Simulation summary

formula; system; theory; remark; defect level (+2/+1) above EV of 4H-SiC [eV]
C atom in an interstitial position near the boundary between nitrided SiO2 and 4H-SiC polar faces; 0.6 Å into the amorphous SiO2 from interface 2, the C face, (000-1), of 4H-SiC against nitrided SiO2, bonded to 1 C + 3 Si at charge +2, bonded to 1 C + 2 Si at charge -4; TASK; "one site in one model; a metastable level in HSE06; its depth differs with its charge; the same calculation in HSE06 missed its lab check"; 0.34